Simulation summary

formula	space group	case	functional	result
ZrSnO4	C2/c	-	DFT-PBEsol	average volume per atom 11.4 Å³ per atom
V2GaC MAX phase	-	+3.6% uniaxial strain along [11-20]	DFT (LDA)	density of states within about 0.2 eV of the Fermi energy 0.563 states/eV per atom; strain energy E_s 13.46 meV per atom; longitudinal stress in uniaxial tension (+) or compression (−) 10.43 GPa